Simulation summary

When the band of the symmetric Si-C stretch of CH3 bonded to Si (mixed with the symmetric Si-O stretch of O bonded to two Si; one mode per cell) at the reacting site before the step O-SiMe3* + MoO2Cl2 → O-MoO2Cl* + SiMe3Cl (earlier: SiMe3(NMe2) binds at O-H and loses NMe2 as HNMe2) on α-cristobalite SiO2(101) with 4.9 single silanols per nm² (1.6 nm² cell) is calculated with r2SCAN+rVV10 (remark: not checked against measurements; less sure, as it couples to atoms that were held), the surface-normal component of the infrared intensity per cell is 5.8 km/mol.